Calculated properties

We ran r2SCAN on NbO (space group No. 221) and found that its mean net atomic charge of Nb from Bader analysis is 1.32 e and its mean net atomic charge of O from Bader analysis is -1.32 e. We ran r2SCAN on RbSO3F (space group No. 62) and found that its mean net atomic charge of Rb from Bader analysis is 0.93 e, its mean net atomic charge of S from Bader analysis is 4.02 e, its mean net atomic charge of O from Bader analysis is -1.41 e and its mean net atomic charge of F from Bader analysis is -0.73 e. When HfMo2Be9 (space group No. 166) is calculated with r2SCAN, the mean net atomic charge of Hf from Bader analysis is 1.34 e, the mean net atomic charge of Mo from Bader analysis is -0.64 e and the mean net atomic charge of Be from Bader analysis is -0.01 e. When C12H13CuN3O6 (space group No. 2) is calculated with r²SCAN+rVV10, the mean net atomic charge of N from Bader analysis is -0.59 e, the mean net atomic charge of H from Bader analysis is 0.26 e, the mean net atomic charge of Cu from Bader analysis is 1.19 e, the mean net atomic charge of C from Bader analysis is 0.22 e and the mean net atomic charge of O from Bader analysis is -0.91 e. We ran r²SCAN+rVV10 on Sr8Ge3N4 (space group No. 9) and found that its mean net atomic charge of Sr from Bader analysis is 1.34 e, its mean net atomic charge of Ge from Bader analysis is -1.07 e and its mean net atomic charge of N from Bader analysis is -1.87 e. We ran r2SCAN on Pd7AuP2 (space group No. 139) and found that its mean net atomic charge of Pd from Bader analysis is 0.01 e, its mean net atomic charge of Au from Bader analysis is -0.21 e and its mean net atomic charge of P from Bader analysis is 0.07 e. We ran r²SCAN+U on AgCo2F6 (space group No. 2) and found that its mean net atomic charge of Ag from Bader analysis is 1.22 e, its mean net atomic charge of Co from Bader analysis is 1.60 e and its mean net atomic charge of F from Bader analysis is -0.74 e. When Nb3As2 (space group No. 83) is calculated with r2SCAN, the mean net atomic charge of Nb from Bader analysis is 0.89 e and the mean net atomic charge of As from Bader analysis is -1.34 e. We ran r2SCAN on Ba2SrUO6 (space group Fm-3m) and found that its mean net atomic charge of Ba from Bader analysis is 1.62 e, its mean net atomic charge of Sr from Bader analysis is 1.58 e, its mean net atomic charge of U from Bader analysis is 2.93 e and its mean net atomic charge of O from Bader analysis is -1.29 e. When CsAgYCl5 (space group No. 15) is calculated with r²SCAN+rVV10, the mean net atomic charge of Cs from Bader analysis is 0.88 e, the mean net atomic charge of Ag from Bader analysis is 0.61 e, the mean net atomic charge of Y from Bader analysis is 2.18 e and the mean net atomic charge of Cl from Bader analysis is -0.73 e. When La3RuSn (space group No. 6) is calculated with r2SCAN, the mean net atomic charge of La from Bader analysis is 1.13 e, the mean net atomic charge of Ru from Bader analysis is -1.53 e and the mean net atomic charge of Sn from Bader analysis is -1.87 e. We ran r2SCAN on SrPtP2 (space group No. 10) and found that its mean net atomic charge of Sr from Bader analysis is 1.46 e, its mean net atomic charge of Pt from Bader analysis is -0.56 e and its mean net atomic charge of P from Bader analysis is -0.45 e. When PtS2 (space group No. 62) is calculated with r2SCAN, the mean net atomic charge of Pt from Bader analysis is 0.53 e and the mean net atomic charge of S from Bader analysis is -0.26 e. We ran r2SCAN on ZnF2 (space group P42/nmc) and found that its mean net atomic charge of Zn from Bader analysis is 1.53 e and its mean net atomic charge of F from Bader analysis is -0.76 e. We ran r2SCAN on Ni3Zn2Ga2 (space group No. 166) and found that its mean net atomic charge of Ni from Bader analysis is -0.38 e, its mean net atomic charge of Zn from Bader analysis is 0.26 e and its mean net atomic charge of Ga from Bader analysis is 0.31 e. When Ca6Bi3P (space group No. 14) is calculated with r²SCAN+rVV10, the mean net atomic charge of Ca from Bader analysis is 1.40 e, the mean net atomic charge of Bi from Bader analysis is -2.08 e and the mean net atomic charge of P from Bader analysis is -2.18 e.